HfV3N4 [No. 123] | SevenNet-l3i5 (machine-learned potential) | shear modulus (VRH average): 56.56 GPa | polycrystalline Young's modulus (Hill): 161.6 GPa | C11: 464.9 GPa | C12: 388.6 GPa | C13: 242.9 GPa | C33: 723.7 GPa
Ga4TeSe3 [No. 156] | HSE06@PBE | calculated Eg (direct): 1.095 eV
CuAl3 [No. 123] | PET-OMat-S (machine-learned potential) | elastic Debye temperature θD: 360.9 K
Mo2Se3Te [P3m1], +1% biaxial strain in the (0001) plane | LDA | reciprocal of the direction-averaged inverse hole effective mass: 1.011 mₑ